Q: What does rVV10 give for In4 S1 Se2 Te1 (space group #8)?
A: The mean electron effective mass is 0.09 m_e.

Q: What does PBE+D3(BJ) give for As1 Bi1 I2 S2 (space group #26)?
A: The mean electron effective mass is 0.40 m_e.

Task: estimate the MS2 result for Al1 Cd1 Ga1 Te4 (space group #82).
Answer: mean electron effective mass 0.53 m_e

Q: What does PBE+D3(BJ) give for Cd1 H4 Mg1 O4 (space group #12)?
A: The mean electron effective mass is 0.37 m_e.

Task: estimate the PBE result for Ga1 O3 Y1 (space group #167).
Answer: mean electron effective mass 0.49 m_e

Q: What does AM05 give for La2 O6 Sc1 Y1 (space group #146)?
A: The mean electron effective mass is 1.41 m_e.

Q: What does PBE+D3(BJ) give for a nanosheet of Ge1 Hg2 O4 (space group #70) (2 layers)?
A: The mean electron effective mass is 0.65 m_e.

Q: What does PBE give for H4 K1 Rb3 (space group #221)?
A: The mean electron effective mass is 0.48 m_e.

Task: estimate the rev-vdW-DF2 result for a nanosheet of Pt2 S2 Se4 Ti1 (space group #8) (2 layers).
Answer: mean electron effective mass 0.93 m_e

Task: estimate the PBE+D3(BJ) result for In2 S1 Se1 (space group #156).
Answer: mean electron effective mass 0.10 m_e

Task: estimate the mBJ result for Ge3 Hf1 N8 Sn4 (space group #6).
Answer: mean electron effective mass 0.47 m_e

Task: estimate the r²SCAN+rVV10 result for a nanosheet of Hf1 O3 Sn1 (space group #148) (1 layer) (remark: doubtful).
Answer: mean electron effective mass 3.56 m_e

Task: estimate the PBEsol result for thallium magnesium chloride (space group #194).
Answer: mean electron effective mass 0.41 m_e

Q: What does optB88-vdW give for Ga1 In1 Se2 (space group #186)?
A: The mean electron effective mass is 0.07 m_e.

Q: What does PBE+D3(BJ) give for a sheet of W4Se7S (space group R3m) (2 layers)?
A: The mean electron effective mass is 0.67 m_e.

Task: estimate the PBE+D3(BJ) result for InGa3Se2S2 (space group Pm).
Answer: mean electron effective mass 0.14 m_e

Task: estimate the PBE+D3 result for Bi4 S1 Sb4 Se6 Te5 (space group #6).
Answer: mean electron effective mass 0.24 m_e

Task: estimate the LDA result for lithium bismuthate (space group #148).
Answer: mean electron effective mass 0.30 m_e

Task: estimate the PBE+D3(BJ) result for ZnCdSn2O6 (space group R3).
Answer: mean electron effective mass 0.17 m_e

Q: What does PBE give for F3 K1 Rb2 (space group #15)?
A: The mean electron effective mass is 0.49 m_e.

Q: What does PBE+D3 give for CdSnS2 (space group R3m)?
A: The mean electron effective mass is 0.61 m_e.

Task: estimate the LDA result for a nanosheet of beta-gallium selenide (space group #194) (2 layers).
Answer: mean electron effective mass 0.13 m_e

Q: What does PBEsol give for La1 O8 V2 Y1 (space group #119)?
A: The mean electron effective mass is 1.14 m_e.

Task: estimate the PBEsol result for Cd2 Mg2 O5 Zn1 (space group #8).
Answer: mean electron effective mass 0.19 m_e